cubic ZnS, P substitutional on S (PS), charge +3, atom: S with 1 P at 2.17 Å and 3 Zn at 2.31 to 2.53 Å, 2.2 Å from the defect
functional: r²SCAN ΔSCF
remark: such values missed their lab check, which had only other elements
core-level S 2p binding-energy shift (relative to the perfect crystal): 2.07 eV
initial-state part of the S 2p shift (relative to the perfect crystal): 2.22 eV
final-state (screening) part of the S 2p shift (relative to the perfect crystal): -0.15 eV

zinc-blende BN, S–vacancy complex (SN–VB), charge -2, atom: S with 3 B at 1.79 Å, part of the defect
functional: PBEsol ΔSCF on r²SCAN geometries
remark: such values missed their lab check, which had only other elements
core-level S 2p binding-energy shift (relative to S on N's site at charge +1): -3.80 eV